First-principles data

With SOGGA, we obtain for a neutral Mo-site vacancy (V_Mo) (next to 4 Se and 2 Te) in MoSe2Te2W in Pmm2 (24-atom supercell, referenced to the pure elements) (remark: doubtful: it includes the strain energy of another functional's geometry) a formation energy of 4.52 eV. Calculations on a neutral Co-on-Ga antisite in SrCo2Ga2 in I4/mmm (25-atom cell, from the pure elements) with DFT-HSE06 (remark: doubtful: it includes the strain energy of another functional's geometry) yield a formation energy of -4.71 eV. Calculations on a neutral Hg-site vacancy (V_Hg) in a sheet of HgI2 (24-atom supercell, Hg-rich conditions) with DFT-HSE06 (remark: doubtful: it includes the strain energy of another functional's geometry) yield a formation energy of 1.90 eV. With DFT-PBEsol, we obtain for a neutral P-on-Ga antisite defect (P_Ga) (site 2 of 4) in Ga4NP3 in P3m1 (32-atom supercell, referenced to the pure elements) a formation energy of 1.31 eV. With DFT-PBEsol, we obtain for a neutral In-on-As antisite (site 2 of 4) in In2AlPAs2 in P3m1 (48-atom cell, from the pure elements) (remark: doubtful) a formation energy of 2.55 eV. Calculations on a neutral W-on-Ni antisite defect (W_Ni) in MoNiRuW in Pmmm (32-atom supercell, referenced to the pure elements) with r2SCAN+rVV10 yield a formation energy of 1.78 eV. Calculations on a neutral Ni-on-Cu antisite defect (Ni_Cu) (site 3 of 3) in CoCu4Ni3 in Cmm2 (32-atom supercell, referenced to the pure elements) with DFT-r2SCAN (remark: doubtful) yield a formation energy of 0.04 eV. With SevenNet-l3i5 (machine-learned potential), we obtain for a neutral As-site vacancy (V_As) (next to 1 Ga and 3 In) in As3Ga2In5P4 in Cm (42-atom supercell, referenced to the pure elements) a formation energy of 1.98 eV. With DFT-r2SCAN, we obtain for a neutral Al-on-Tl antisite in TlAlI4 in P21/c (24-atom cell, from the pure elements) a formation energy of 1.93 eV. With DFT-r2SCAN, we obtain for a neutral Ge-site vacancy (V_Ge) (site 7 of 11) in ordered Ge2.75Si0.25C in Pm (48-atom supercell, referenced to the pure elements) (remark: doubtful) a formation energy of 0.35 eV. Calculations on a neutral Ge-site vacancy (V_Ge) (site 1 of 2) in C3Ge2Sn5 in P3m1 (30-atom supercell, referenced to the pure elements) with DFT-r2SCAN yield a formation energy of -0.86 eV. With DFT-PBEsol, we obtain for a neutral Ag-site vacancy (V_Ag) (site 1 of 2) in Ag3Au12Pd in P4/mmm (32-atom supercell, referenced to the pure elements) a formation energy of 0.74 eV. Calculations on a neutral As-on-P antisite defect (As_P) (site 3 of 4) in Al7As4GaP4 in P1 (32-atom supercell, referenced to the pure elements) with DFT-PBEsol yield a formation energy of 0.28 eV. Calculations on a neutral Cd interstitial in CsCdBr3 in P63/mmc (30-atom cell, from the pure elements) with DFT-PBEsol yield a formation energy of 1.62 eV. With DFT-HSE06, we obtain for a neutral Ag-on-Li antisite defect (Ag_Li) (site 2 of 2) in AgCl6Li2Mn in P1 (30-atom supercell, referenced to the pure elements) (remark: doubtful: it includes the strain energy of another functional's geometry) a formation energy of 2.78 eV. With optB86b-vdW, we obtain for a neutral vanadium-on-Ir antisite defect (site 1 of 2) in CrIr6V in P-6m2 (24-atom supercell, referenced to the pure elements) (remark: doubtful: it includes the strain energy of another functional's geometry) a formation energy of -0.29 eV. Calculations on a neutral S-on-Te antisite defect (S_Te) (site 4 of 4) in MoS2Te2W in Pm (24-atom supercell, referenced to the pure elements) with rVV10 yield a formation energy of -1.47 eV. Calculations on a neutral Ge vacancy (5-fold site) in Sr2Ag4SnGe3 in P-4m2 (30-atom cell, from the pure elements) with DFT-r2SCAN (remark: doubtful) yield a formation energy of 0.97 eV. With HSE06+D3(BJ), we obtain for a neutral W-site vacancy (V_W) (site 1 of 2) in MoNbSe8W2 in Cm (24-atom supercell, referenced to the pure elements) (remark: doubtful: it includes the strain energy of another functional's geometry) a formation energy of 3.97 eV. With rVV10, we obtain for a neutral Mo-on-W antisite (site 2 of 2) in TaW2MoS8 in Cm (24-atom cell, from the pure elements) (remark: doubtful: it relaxed to a cell whose proportions differ from the given one's by over 8%) a formation energy of -0.20 eV. With r2SCAN+SOC, we obtain for a neutral Se-on-Sn antisite defect (Se_Sn) in LaSeSn in I4/mmm (30-atom supercell, referenced to the pure elements) (remark: doubtful: it includes the strain energy of another functional's geometry) a formation energy of -1.39 eV. Calculations on a neutral Mn-site vacancy (V_Mn) (site 2 of 2) in Bi2MnTe4 in P-1 (28-atom supercell, referenced to the pure elements) with DFT-HSE06 (remark: not the ground state; doubtful: it includes the strain energy of another functional's geometry) yield a formation energy of 2.88 eV. With DFT-PBEsol, we obtain for a neutral Te-on-Zn antisite defect (Te_Zn) (site 2 of 3) in Mg3S2Te4Zn3 in Cm (36-atom supercell, referenced to the pure elements) a formation energy of 2.55 eV. Calculations on a neutral Sn-on-Ge antisite defect (Sn_Ge) (site 2 of 2) in ordered Sn0.5Ge2.5N4 in I-4 (28-atom supercell, referenced to the pure elements) with DFT-HSE06 (remark: doubtful: it includes the strain energy of another functional's geometry) yield a formation energy of 0.59 eV.